Relaxed structures from a DFT study of these cases:
- an O vacancy with added 2 H near the interface of amorphous HfO2 on amorphous SiO2
- an O vacancy near the interface of amorphous HfO2 on amorphous SiO2

They can include metastable forms and reference structures, such as a clean host or a free molecule. Learned potentials proposed many of the starting structures, and made any amorphous part.

A periodic cell (H2Hf40O149Si35, charge +2), relaxed in r2SCAN:
226
Lattice="11 0 0 0 11 0 0 0 24.3671" pbc="T T T"
O 7.026 3.66 0.125
Hf 8.03 7.358 0.101
Si 8.009 2.35 0.18
Hf 3.257 10.709 0.247
O 0.783 8.614 0.481
O 1.174 3.27 0.568
O 7.057 1.206 0.925
Hf 4.34 7.569 0.921
O 9.33 2.801 1.063
Hf 10.605 4.653 1.111
Hf 10.791 10.228 1.229
O 1.545 0.228 1.325
O 8.733 5.751 1.318
O 6.256 8.033 1.287
O 9.035 8.664 1.439
Hf 7.296 10.06 1.508
O 3.956 0.828 1.86
O 3.358 9.215 1.908
O 9.123 0.148 1.991
Hf 2.247 2.116 2.037
O 0.597 5.934 2.329
O 4.209 3.293 2.422
O 3.416 6.678 2.49
Hf 5.684 1.894 2.604
O 7.401 2.949 2.915
O 5.821 10.764 2.89
O 0.279 1.708 3.014
Hf 7.826 4.927 2.968
O 0.226 9.096 2.978
Hf 9.302 1.914 3.074
O 9.796 4.169 3.226
Hf 1.679 7.645 3.246
O 1.807 3.671 3.385
O 5.887 5.459 3.429
O 7.655 9.28 3.397
Hf 9.378 8.296 3.475
Hf 3.675 10.447 3.504
Hf 3.871 4.949 3.578
O 2.599 1.069 3.92
O 8.252 6.657 4.046
Hf 0.386 5.037 4.316
O 8.248 0.65 4.393
O 10.902 7.117 4.542
O 2.725 8.791 4.529
O 5.515 1.653 4.602
O 2.199 6.014 4.642
Hf 6.639 10.269 4.839
Hf 1.153 2.043 4.954
O 9.989 2.358 5.207
O 7.505 4.437 5.248
O 4.65 10.255 5.22
O 3.952 3.904 5.33
Hf 6.554 6.357 5.334
O 6.168 8.316 5.375
O 9.374 9.062 5.453
O 0.373 0.186 5.637
O 4.547 6.34 5.599
O 1.273 3.889 5.832
Hf 9.326 0.27 6.037
O 10.129 5.279 6.019
Hf 4.169 8.412 6.167
Hf 4.573 2.196 6.261
Hf 8.916 3.734 6.36
Hf 9.884 7.293 6.404
O 2.535 1.64 6.543
Hf 2.807 5.196 6.593
O 7.373 10.751 6.699
O 7.92 6.678 6.932
Hf 0.983 10.019 7.127
O 0.546 8.022 7.242
O 2.919 9.79 7.229
O 8.64 1.832 7.316
O 3.164 7.043 7.502
O 4.932 0.608 7.554
O 6.072 2.849 7.555
O 9.973 10.403 7.801
O 3.491 3.695 7.94
O 5.12 8.757 7.936
O 1.279 5.453 8.042
H 9.178 1.869 8.137
Hf 6.799 0.905 8.305
O 0.152 2.893 8.303
O 8.851 4.277 8.309
Hf 1.973 2.153 8.384
O 5.626 5.723 8.393
O 1.216 0.267 8.682
Hf 7.692 6.014 8.885
O 9.71 6.572 9.046
Hf 1.747 7.31 8.988
Hf 4.011 10.408 8.961
Hf 5.189 3.862 9.209
Hf 10.761 4.649 9.169
Hf 4.847 7.421 9.388
O 3.45 1.418 9.555
O 3.145 8.68 9.616
O 6.112 10.45 9.6
O 8.537 1.101 9.665
O 0.443 8.841 9.738
O 6.926 7.599 9.801
Hf 10.321 10.675 9.776
O 6.029 2.156 10.101
O 6.992 4.521 10.146
O 3.324 6.197 10.091
H 1.385 3.587 10.492
O 0.799 6.067 10.514
Hf 8.023 2.832 10.661
O 9.077 9.285 10.684
O 9.878 3.702 10.844
O 3.962 3.785 10.944
Hf 10.289 7.562 10.887
O 0.014 0.99 11.03
Hf 7.071 9.348 11.023
O 5.095 8.405 11.29
O 3.92 10.696 11.317
Hf 4.168 1.765 11.48
Hf 2.534 5.146 11.597
O 8.81 6.584 11.842
Hf 0.224 2.644 11.998
Si 4.169 9.377 12.23
O 7.279 10.895 12.192
O 2.345 2.034 12.389
O 7.959 2.384 12.526
O 0.331 7.71 12.526
O 5.464 1.678 12.934
O 0.998 4.385 13.039
O 7.19 8.195 12.989
O 2.88 8.728 12.953
Si 6.998 1.189 13.113
O 3.465 5.938 13.113
Si 8.3 7.004 13.3
O 5.175 9.756 13.476
O 0.289 1.88 13.821
Si 1.847 1.476 13.888
O 2.048 10.911 13.929
O 7.643 5.806 14.146
Si 0.011 7.596 14.096
O 9.401 7.748 14.23
Si 6.14 8.684 14.205
O 9.648 4.188 14.286
Si 2.251 9.38 14.321
Si 0.229 4.62 14.512
Si 4.317 6.052 14.484
O 5.345 7.325 14.51
O 7.385 0.904 14.643
O 5.054 4.613 14.668
O 0.435 6.196 14.754
O 0.852 8.762 14.811
O 2.789 2.208 14.94
Si 8.372 4.754 15.157
O 7.075 9.379 15.325
O 3.295 9.263 15.534
O 7.218 3.783 15.774
O 3.454 6.272 15.848
Si 7.715 10.835 15.79
O 0.705 3.9 15.867
Si 5.602 3.885 16.022
O 9.292 10.928 16.179
O 4.959 2.417 16.305
Si 3.402 1.99 16.428
O 9.094 5.494 16.391
O 3.07 0.494 16.903
O 0.351 1.447 16.871
Si 3.382 9.923 17.005
O 7.009 0.241 17.173
Si 0.921 2.96 17.168
O 5.071 4.786 17.281
Si 4.178 6.156 17.304
Si 10.036 0.664 17.434
O 2.525 2.933 17.414
O 4.878 9.86 17.5
O 5.265 7.323 17.573
Si 8.934 5.735 17.974
O 2.465 9.068 18.011
O 9.18 1.818 18.22
O 7.614 6.552 18.246
Si 6.19 10.35 18.22
O 3.056 6.426 18.441
O 0.187 3.475 18.52
O 10.211 6.572 18.477
O 10.352 10.553 18.573
Si 6.426 7.483 18.688
O 6.965 9.006 18.68
O 8.733 4.344 18.757
Si 9.698 3.104 19.069
Si 2.611 7.865 19.093
O 5.903 0.245 19.518
O 1.189 7.677 19.767
Si 10.656 7.25 19.865
Si 9.857 10.197 20.077
O 5.918 7.034 20.163
O 3.668 8.345 20.244
O 9.81 8.59 20.226
O 8.396 10.8 20.413
Si 6.973 0.513 20.686
O 9.642 2.86 20.684
O 7.152 2.103 20.817
O 10.45 6.158 21.059
Si 4.728 7.513 21.148
O 10.912 10.87 21.121
Si 8.326 2.849 21.63
O 3.917 6.258 21.769
O 7.795 4.317 22.053
O 6.321 10.958 22.05
O 5.415 8.46 22.3
O 1.049 7.474 22.539
Si 0.418 0.294 22.579
O 0.97 1.836 22.595
Si 10.672 6.559 22.61
O 5.183 4.183 22.722
O 2.579 4.081 22.796
Si 3.86 5.106 22.916
O 1.727 10.25 22.944
O 8.532 2.031 23.041
Si 6.11 9.727 23.034
O 9.435 7.426 23.139
Si 6.667 4.604 23.189
Si 1.931 2.781 23.513
Si 1.611 8.622 23.482
O 6.725 6.141 23.615
O 10.829 5.327 23.662
O 7.492 9.349 23.819
O 10.409 10.959 23.771
O 3.19 8.573 23.858
O 3.03 1.77 24.166
O 3.913 5.875 24.338
O 5.215 10.246 24.303

A periodic cell (H2Hf40O149Si35, charge +2), relaxed in r2SCAN:
226
Lattice="11 0 0 0 11 0 0 0 24.3671" pbc="T T T"
O 7.019 3.694 0.106
Hf 8.021 7.377 0.1
Si 7.98 2.375 0.188
Hf 3.271 10.742 0.238
O 0.785 8.66 0.505
O 1.172 3.283 0.57
O 7.018 1.251 0.943
Hf 4.324 7.587 0.906
O 9.301 2.81 1.077
Hf 10.592 4.644 1.12
O 6.236 8.035 1.242
O 1.557 0.25 1.3
Hf 10.777 10.284 1.258
O 8.708 5.811 1.398
O 9.027 8.703 1.405
Hf 7.257 10.085 1.483
O 3.946 0.868 1.874
O 3.381 9.252 1.885
O 9.057 0.149 1.97
Hf 2.211 2.109 2.052
O 0.619 5.894 2.306
O 4.172 3.348 2.489
O 3.411 6.691 2.483
Hf 5.651 1.934 2.652
O 7.365 3.005 2.948
O 5.801 10.787 2.91
O 0.2 1.586 2.999
O 0.198 9.109 2.974
Hf 9.245 1.904 3.078
Hf 7.856 4.968 3.063
O 9.784 4.161 3.22
Hf 1.626 7.629 3.222
O 7.566 9.197 3.33
O 1.646 3.567 3.426
Hf 9.336 8.297 3.429
O 5.922 5.496 3.531
Hf 3.672 10.45 3.497
Hf 3.935 5.035 3.628
O 2.546 1.033 3.922
O 8.281 6.653 4.219
Hf 0.359 4.994 4.333
O 8.188 0.62 4.36
O 10.887 7.096 4.448
O 2.716 8.766 4.497
O 5.439 1.684 4.627
O 2.166 5.987 4.629
Hf 6.633 10.176 4.825
Hf 1.101 2.014 4.949
O 9.958 2.386 5.209
O 4.637 10.219 5.225
O 3.893 3.898 5.343
O 7.513 4.417 5.386
O 6.132 8.245 5.414
O 9.303 9.069 5.359
Hf 6.532 6.286 5.505
O 4.484 6.316 5.556
O 0.269 0.212 5.686
O 1.246 3.86 5.875
O 10.134 5.272 6.035
Hf 9.195 0.397 6.076
Hf 4.117 8.391 6.131
Hf 4.51 2.206 6.29
Hf 9.825 7.295 6.254
Hf 8.925 3.676 6.498
O 2.476 1.604 6.551
Hf 2.758 5.176 6.569
O 7.291 10.677 6.688
O 7.991 6.718 7
O 8.374 1.863 7.18
O 0.449 8.036 7.17
Hf 0.817 10.063 7.19
O 2.759 9.694 7.362
O 4.852 0.579 7.545
O 3.159 7.023 7.464
O 5.915 2.893 7.631
O 9.809 10.379 7.793
O 5.076 8.76 7.908
O 3.399 3.713 7.974
O 1.238 5.544 8.037
Hf 6.754 0.947 8.204
O 5.756 5.765 8.201
Hf 1.941 2.153 8.377
O 0.176 3.016 8.393
O 8.883 4.252 8.492
O 0.972 0.386 8.699
Hf 1.704 7.454 8.816
Hf 7.754 6.021 8.912
Hf 4.016 10.344 8.967
Hf 10.86 4.751 9.241
O 9.75 6.569 9.237
Hf 5.071 4.029 9.267
Hf 4.925 7.39 9.357
O 8.366 1.069 9.625
O 3.346 1.311 9.554
O 0.437 8.967 9.622
O 6.074 10.459 9.588
O 3.193 8.518 9.695
Hf 10.14 10.865 9.717
O 6.983 7.614 9.81
O 3.76 5.855 10.004
O 5.948 2.241 10.14
O 6.904 4.603 10.187
Hf 7.914 2.843 10.538
O 1.036 6.272 10.507
H 1.231 3.744 10.596
O 9.099 9.347 10.704
Hf 10.391 7.731 10.887
O 10.664 1.326 10.956
O 3.835 3.655 11.002
Hf 7.067 9.39 10.987
O 9.747 4.066 11.129
O 5.153 8.368 11.289
O 3.89 10.615 11.302
Hf 4.13 1.694 11.455
H 9.446 4.88 11.623
Hf 2.613 5.183 11.555
O 9.021 6.541 11.929
Hf 0.148 2.718 12.176
Si 4.199 9.316 12.221
O 7.299 10.91 12.181
O 2.24 1.957 12.35
O 7.906 2.427 12.424
O 0.35 7.89 12.573
O 5.431 1.638 12.919
O 7.282 8.187 12.958
O 2.942 8.664 12.999
Si 6.989 1.218 13.069
O 1.074 4.409 13.1
O 3.552 5.961 13.064
Si 8.401 7.029 13.333
O 5.228 9.738 13.433
Si 1.864 1.427 13.883
O 0.29 1.793 13.892
O 2.152 10.878 13.934
Si 0.054 7.684 14.14
O 7.736 5.817 14.157
Si 6.214 8.688 14.161
O 9.733 4.19 14.266
O 9.445 7.807 14.3
Si 4.396 6.062 14.44
Si 2.344 9.354 14.36
O 5.435 7.323 14.477
O 7.434 0.962 14.594
O 5.125 4.62 14.622
Si 0.303 4.682 14.56
O 0.476 6.259 14.751
O 2.796 2.222 14.903
O 0.935 8.792 14.896
Si 8.438 4.741 15.157
O 7.121 9.419 15.277
O 3.406 9.247 15.557
O 7.269 3.776 15.751
O 3.515 6.281 15.791
Si 7.721 10.888 15.754
O 0.747 3.951 15.912
Si 5.648 3.892 15.986
O 9.283 10.977 16.197
O 4.982 2.433 16.255
Si 3.428 1.999 16.387
O 9.174 5.446 16.4
O 3.103 0.495 16.844
O 0.365 1.475 16.877
Si 3.401 9.928 17.024
O 6.94 0.28 17.1
Si 0.957 2.974 17.192
O 5.117 4.801 17.238
Si 4.233 6.179 17.255
Si 10.05 0.693 17.448
O 2.564 2.925 17.4
O 5.325 7.342 17.512
O 4.846 9.859 17.642
Si 8.979 5.737 17.977
O 2.428 9.078 17.985
O 9.201 1.843 18.245
O 7.653 6.562 18.197
Si 6.219 10.376 18.209
O 3.103 6.454 18.381
O 0.229 3.48 18.549
O 10.248 6.583 18.479
Si 6.477 7.516 18.636
O 7.04 9.035 18.6
O 10.376 10.575 18.575
O 8.773 4.364 18.787
Si 9.735 3.121 19.102
Si 2.631 7.873 19.061
O 5.973 0.271 19.508
O 1.237 7.634 19.773
Si 10.695 7.25 19.874
O 5.957 7.092 20.116
Si 9.895 10.21 20.084
O 3.696 8.366 20.195
O 9.869 8.603 20.222
O 8.431 10.795 20.432
Si 7.02 0.531 20.691
O 9.684 2.877 20.715
O 7.202 2.12 20.805
O 10.465 6.166 21.068
Si 4.754 7.541 21.107
O 10.941 10.895 21.126
Si 8.354 2.868 21.646
O 3.949 6.278 21.722
O 7.813 4.337 22.043
O 6.337 10.991 22.044
O 5.417 8.496 22.264
Si 0.429 0.323 22.592
O 0.979 1.864 22.599
Si 10.662 6.576 22.623
O 1.038 7.495 22.567
O 5.191 4.205 22.687
O 2.582 4.109 22.785
Si 3.87 5.133 22.881
Si 6.115 9.751 23.015
O 1.732 10.277 22.95
O 8.525 2.046 23.056
O 9.422 7.448 23.129
Si 6.672 4.627 23.166
Si 1.944 2.808 23.514
Si 1.603 8.652 23.5
O 6.735 6.165 23.58
O 10.791 5.341 23.675
O 3.188 8.6 23.847
O 7.489 9.365 23.801
O 10.416 10.988 23.78
O 3.047 1.799 24.158
O 3.917 5.905 24.3
O 5.23 10.277 24.292

A periodic cell (H2Hf40O149Si35, charge +2), relaxed in r2SCAN:
226
Lattice="11 0 0 0 11 0 0 0 24.3671" pbc="T T T"
Hf 8.033 7.353 0.123
Si 8.038 2.337 0.208
O 7.048 3.645 0.156
Hf 3.264 10.7 0.283
O 0.809 8.586 0.511
O 1.188 3.274 0.597
O 7.078 1.186 0.931
Hf 4.34 7.555 0.943
O 9.353 2.781 1.096
Hf 10.605 4.65 1.134
O 8.73 5.738 1.328
O 6.254 8.038 1.292
Hf 10.795 10.191 1.255
O 1.532 0.217 1.375
O 9.04 8.654 1.459
Hf 7.313 10.051 1.525
O 3.941 0.816 1.908
O 3.395 9.219 1.915
O 9.146 0.138 2.018
Hf 2.239 2.112 2.087
O 4.219 3.269 2.414
O 0.578 5.925 2.36
O 3.388 6.655 2.494
Hf 5.693 1.873 2.609
O 7.412 2.917 2.932
O 5.828 10.749 2.898
Hf 7.81 4.905 2.976
O 0.222 9.058 3.014
O 0.304 1.714 3.101
Hf 9.311 1.897 3.12
O 9.788 4.159 3.234
Hf 1.655 7.597 3.279
O 1.851 3.718 3.372
O 5.866 5.433 3.434
O 7.649 9.252 3.406
Hf 9.368 8.269 3.519
Hf 3.673 10.436 3.534
Hf 3.822 4.907 3.557
O 2.613 1.071 4.006
O 8.219 6.633 4.043
O 8.268 0.613 4.415
Hf 0.353 4.98 4.364
O 2.756 8.76 4.528
O 5.516 1.642 4.601
O 10.874 7.053 4.573
O 2.165 5.999 4.668
Hf 6.65 10.239 4.852
Hf 1.135 1.974 5.059
O 9.994 2.392 5.231
O 3.958 3.91 5.335
O 7.489 4.418 5.25
Hf 6.521 6.326 5.328
O 4.649 10.261 5.253
O 6.13 8.291 5.376
O 9.357 8.996 5.484
O 4.508 6.355 5.609
O 0.359 0.194 5.844
O 1.299 3.855 5.849
Hf 9.273 0.312 6.133
O 10.119 5.218 6.11
Hf 4.554 2.18 6.243
Hf 4.144 8.423 6.171
Hf 8.837 3.67 6.421
Hf 9.903 7.262 6.429
Hf 2.818 5.212 6.572
O 2.533 1.67 6.671
O 7.361 10.64 6.718
O 7.917 6.643 6.924
O 8.471 1.831 7.187
O 0.564 8.021 7.25
O 2.854 9.831 7.337
Hf 0.886 10.043 7.404
O 4.976 0.614 7.537
O 6.028 2.906 7.505
O 3.189 7.048 7.537
O 9.875 10.422 7.921
O 3.479 3.755 7.96
O 1.267 5.458 8.022
O 5.117 8.766 7.955
O 0.001 2.887 8.141
Hf 6.859 0.956 8.227
H 10.272 2.279 8.343
O 5.643 5.758 8.33
Hf 2.02 2.248 8.509
O 8.768 4.195 8.478
O 1.033 0.476 8.878
Hf 7.682 6.058 8.865
O 9.723 6.584 9.019
Hf 1.78 7.329 8.989
Hf 4.103 10.394 8.95
Hf 5.186 3.911 9.153
Hf 10.778 4.747 9.188
Hf 4.841 7.403 9.394
O 3.495 1.407 9.52
O 8.578 1.197 9.62
O 6.185 10.484 9.59
O 3.181 8.666 9.667
O 0.484 8.908 9.652
O 6.946 7.631 9.781
Hf 10.214 10.882 9.902
O 6.123 2.226 10.006
H 1.474 3.703 10.018
O 3.333 6.143 10.099
O 6.909 4.652 10.202
Hf 8.073 3.014 10.405
O 0.803 6.102 10.525
O 9.091 9.322 10.673
O 9.93 3.803 10.835
Hf 10.329 7.661 10.842
O 4.005 3.756 10.883
Hf 7.08 9.362 10.994
O 10.711 1.147 11.329
O 5.135 8.39 11.28
O 3.988 10.699 11.283
Hf 4.272 1.77 11.457
Hf 2.506 5.005 11.536
O 8.911 6.624 11.851
O 7.428 10.928 12.128
Si 4.203 9.377 12.198
O 2.57 2.091 12.402
O 8.247 2.396 12.399
Hf 10.368 2.638 12.53
O 0.341 7.904 12.481
O 5.69 1.805 12.828
Si 7.178 1.232 13.012
O 0.84 4.235 12.986
O 7.241 8.208 12.974
O 2.955 8.707 12.97
O 3.39 5.835 13.077
Si 8.377 7.053 13.296
O 5.243 9.796 13.407
Si 1.964 1.519 13.806
O 2.212 10.943 13.862
O 0.388 1.783 13.953
Si 0.062 7.688 14.046
O 7.74 5.835 14.143
O 9.455 7.817 14.24
Si 6.158 8.692 14.156
O 9.66 4.099 14.287
Si 2.343 9.424 14.317
Si 4.298 6.046 14.408
O 5.327 7.331 14.385
O 7.584 0.948 14.544
Si 0.269 4.642 14.492
O 5.08 4.635 14.627
O 0.455 6.224 14.603
O 0.941 8.795 14.808
O 2.817 2.263 14.94
Si 8.389 4.757 15.168
O 7.077 9.416 15.275
O 3.37 9.308 15.552
Si 7.728 10.871 15.742
O 7.221 3.801 15.755
O 3.458 6.3 15.78
O 0.72 3.976 15.873
Si 5.598 3.918 15.998
O 9.272 10.926 16.247
O 4.957 2.461 16.319
Si 3.395 2.03 16.427
O 9.171 5.445 16.387
O 3.059 0.531 16.894
O 0.321 1.503 16.875
O 6.894 0.316 17.038
Si 3.37 9.963 17.034
Si 0.912 3.005 17.168
O 5.086 4.848 17.238
Si 4.196 6.219 17.236
O 2.513 2.966 17.419
Si 10.039 0.692 17.47
O 5.286 7.393 17.466
O 4.816 9.903 17.656
Si 8.937 5.744 17.965
O 2.418 9.092 17.998
O 7.609 6.582 18.123
Si 6.208 10.417 18.178
O 9.164 1.835 18.255
O 3.087 6.477 18.382
O 0.159 3.53 18.505
O 10.197 6.582 18.491
O 7.032 9.067 18.543
Si 6.45 7.553 18.585
O 10.405 10.595 18.603
O 8.701 4.369 18.768
Si 9.684 3.139 19.085
Si 2.611 7.886 19.074
O 6.01 0.307 19.488
O 1.205 7.637 19.758
Si 10.666 7.247 19.88
O 5.939 7.126 20.067
Si 9.91 10.212 20.102
O 3.66 8.349 20.236
O 9.847 8.604 20.229
O 8.454 10.815 20.441
Si 7.034 0.532 20.698
O 9.669 2.905 20.7
O 7.199 2.121 20.851
O 10.451 6.161 21.074
Si 4.757 7.525 21.108
O 10.966 10.867 21.151
Si 8.365 2.871 21.668
O 3.996 6.234 21.728
O 6.35 10.949 22.03
O 7.824 4.332 22.096
O 5.439 8.462 22.269
O 1.05 7.483 22.547
Si 0.443 0.29 22.621
O 0.984 1.833 22.636
Si 10.675 6.56 22.63
O 5.207 4.163 22.744
O 2.605 4.071 22.805
Si 3.889 5.103 22.903
Si 6.119 9.729 23.025
O 1.748 10.245 22.988
O 8.576 2.04 23.067
Si 6.683 4.596 23.226
O 9.434 7.426 23.152
Si 1.952 2.782 23.548
Si 1.631 8.608 23.507
O 10.838 5.33 23.68
O 6.723 6.132 23.65
O 7.489 9.345 23.831
O 10.421 10.933 23.795
O 3.209 8.555 23.871
O 3.037 1.763 24.209
O 3.919 5.883 24.317
O 5.206 10.27 24.269

A periodic cell (H2Hf40O149Si35, charge +3, net moment 1 μB), relaxed in r2SCAN:
226
Lattice="11 0 0 0 11 0 0 0 24.3671" pbc="T T T"
Hf 8.034 7.376 0.105
Si 8.009 2.348 0.213
O 7.007 3.647 0.17
Hf 3.274 10.672 0.253
O 0.827 8.549 0.507
O 1.187 3.268 0.593
Hf 4.357 7.555 0.901
O 7.082 1.192 0.973
O 9.312 2.808 1.114
Hf 10.597 4.626 1.117
Hf 10.767 10.143 1.222
O 8.74 5.764 1.324
O 6.259 8.075 1.298
O 1.519 0.177 1.374
O 9.03 8.673 1.466
Hf 7.285 10.053 1.538
O 3.93 0.821 1.898
O 3.425 9.226 1.867
Hf 2.214 2.038 2.036
O 9.183 0.152 2.063
O 0.58 5.852 2.376
O 4.096 3.312 2.534
O 3.402 6.668 2.461
Hf 5.622 1.893 2.644
O 7.349 2.955 2.947
O 5.802 10.765 2.903
O 0.265 1.685 3.005
Hf 7.839 4.94 2.954
O 0.22 9.022 2.999
Hf 9.193 1.916 3.138
Hf 1.627 7.535 3.249
O 9.732 4.156 3.252
O 5.925 5.53 3.414
O 7.643 9.277 3.428
O 1.417 3.4 3.451
Hf 9.364 8.292 3.541
Hf 3.635 10.402 3.519
Hf 3.998 5.058 3.626
O 2.546 1.017 3.978
O 8.245 6.64 4.072
O 8.213 0.645 4.434
Hf 0.273 4.956 4.421
O 2.754 8.697 4.488
O 5.487 1.638 4.619
O 2.167 5.883 4.582
O 10.883 7.041 4.588
Hf 6.602 10.261 4.862
Hf 1.143 1.962 5.103
O 10 2.403 5.192
O 4.599 10.252 5.244
O 3.902 3.863 5.3
O 7.458 4.428 5.287
Hf 6.578 6.358 5.379
O 6.108 8.301 5.382
O 4.522 6.3 5.525
O 9.368 9.004 5.494
O 0.34 0.167 5.844
O 1.282 3.863 5.888
Hf 9.263 0.26 6.137
O 10.078 5.213 6.138
Hf 4.123 8.414 6.163
Hf 4.547 2.194 6.281
Hf 8.803 3.641 6.441
Hf 9.912 7.266 6.455
Hf 2.806 5.167 6.566
O 2.514 1.663 6.68
O 7.344 10.62 6.72
O 7.928 6.697 6.95
O 8.482 1.798 7.178
O 0.583 8.011 7.239
O 2.849 9.817 7.332
Hf 0.881 10.033 7.428
O 4.974 0.606 7.535
O 6.048 2.906 7.505
O 3.176 7.023 7.473
O 3.505 3.726 7.934
O 5.112 8.743 7.942
O 9.861 10.409 7.928
O 1.277 5.434 8.018
O 10.991 2.878 8.134
Hf 6.859 0.949 8.237
H 10.267 2.267 8.344
O 5.675 5.761 8.303
Hf 2.012 2.236 8.538
O 8.757 4.188 8.477
O 1.018 0.479 8.887
Hf 7.699 6.063 8.888
O 9.745 6.581 8.993
Hf 1.798 7.308 8.969
Hf 4.113 10.377 8.954
Hf 5.198 3.923 9.162
Hf 10.777 4.736 9.186
Hf 4.862 7.395 9.402
O 3.491 1.383 9.517
O 8.576 1.205 9.618
O 0.504 8.898 9.622
O 6.186 10.473 9.587
O 3.195 8.637 9.652
O 6.958 7.635 9.786
Hf 10.198 10.898 9.917
O 6.125 2.229 9.995
H 1.474 3.688 10.004
O 3.363 6.107 10.059
O 6.908 4.661 10.215
Hf 8.07 3.016 10.423
O 0.825 6.095 10.513
O 9.105 9.319 10.674
O 9.931 3.807 10.832
Hf 10.358 7.667 10.836
O 4.004 3.738 10.869
Hf 7.092 9.361 11.01
O 10.703 1.16 11.33
O 5.142 8.382 11.277
O 3.99 10.682 11.273
Hf 4.269 1.754 11.459
Hf 2.517 4.997 11.535
O 8.927 6.627 11.823
O 7.448 10.945 12.107
Si 4.214 9.369 12.202
O 2.571 2.088 12.396
O 8.248 2.409 12.407
Hf 10.374 2.65 12.547
O 0.364 7.908 12.471
O 5.693 1.799 12.819
Si 7.184 1.235 13.011
O 0.854 4.234 12.985
O 7.26 8.208 12.96
O 2.974 8.702 12.983
O 3.406 5.838 13.054
Si 8.396 7.048 13.275
O 5.272 9.796 13.391
Si 1.974 1.518 13.808
O 0.394 1.769 13.947
O 2.248 10.946 13.865
Si 0.082 7.694 14.04
O 7.755 5.829 14.114
Si 6.177 8.687 14.15
O 9.473 7.812 14.218
O 9.675 4.103 14.28
Si 2.364 9.426 14.329
Si 4.31 6.047 14.394
O 5.342 7.328 14.363
O 7.59 0.94 14.536
Si 0.283 4.65 14.496
O 5.085 4.634 14.611
O 0.478 6.23 14.593
O 0.953 8.806 14.803
O 2.816 2.282 14.935
Si 8.394 4.759 15.156
O 7.093 9.406 15.269
O 3.39 9.307 15.565
O 7.226 3.803 15.738
Si 7.722 10.869 15.741
O 3.466 6.31 15.761
O 0.724 3.983 15.878
Si 5.602 3.924 15.988
O 4.958 2.471 16.312
O 9.257 10.935 16.263
Si 3.397 2.04 16.422
O 9.169 5.455 16.374
O 3.061 0.537 16.874
O 0.313 1.514 16.874
O 6.85 0.317 17.009
Si 3.362 9.971 17.047
Si 0.914 3.01 17.174
O 5.094 4.863 17.222
Si 4.208 6.237 17.217
O 2.515 2.968 17.421
O 5.305 7.408 17.433
Si 10.038 0.7 17.477
O 4.782 9.908 17.726
Si 8.939 5.748 17.955
O 2.388 9.103 17.995
O 7.621 6.599 18.126
Si 6.196 10.431 18.178
O 9.167 1.834 18.279
O 3.105 6.501 18.368
O 0.162 3.535 18.512
O 10.208 6.577 18.478
O 7.035 9.086 18.532
Si 6.455 7.571 18.566
O 10.415 10.594 18.598
O 8.701 4.373 18.758
Si 9.686 3.149 19.092
Si 2.605 7.898 19.067
O 6.032 0.34 19.479
O 1.208 7.622 19.762
Si 10.667 7.242 19.867
O 5.93 7.146 20.045
Si 9.915 10.206 20.091
O 3.647 8.368 20.237
O 9.847 8.599 20.221
O 8.47 10.828 20.444
Si 7.053 0.554 20.688
O 9.672 2.935 20.714
O 7.207 2.142 20.861
O 10.44 6.156 21.064
Si 4.753 7.54 21.089
O 10.977 10.852 21.144
Si 8.369 2.894 21.678
O 3.995 6.246 21.715
O 6.365 10.963 22.018
O 7.83 4.353 22.128
O 5.45 8.465 22.262
O 1.054 7.46 22.538
Si 0.44 0.28 22.61
O 0.978 1.825 22.637
Si 10.674 6.545 22.616
O 5.203 4.175 22.73
O 2.602 4.065 22.791
Si 3.88 5.109 22.879
Si 6.131 9.74 23.003
O 1.743 10.234 22.995
O 8.566 2.056 23.083
Si 6.668 4.608 23.236
O 9.445 7.423 23.155
Si 1.946 2.783 23.534
Si 1.634 8.587 23.492
O 10.83 5.315 23.674
O 6.701 6.141 23.691
O 3.219 8.55 23.838
O 7.493 9.361 23.83
O 10.414 10.918 23.785
O 3.016 1.756 24.221
O 5.211 10.286 24.246
O 3.903 5.882 24.299
